DFT results

clean monoclinic HfO2(-111) slab, O atom (bonded to C and Al, and to Hf of the surface) of intact adsorbed AlMe2(OiPr), areal coverage of 0.76 per square nanometer
functional: PBEsol ΔSCF on r2SCAN+rVV10 geometries
remark: its lab check passed, but had no case like this
core-level O 1s binding energy (from the vacuum level of the adsorbate-free surface, calibrated to one measured line): 537.03 eV
core-level O 1s binding-energy shift (relative to the substrate's own line): 1.37 eV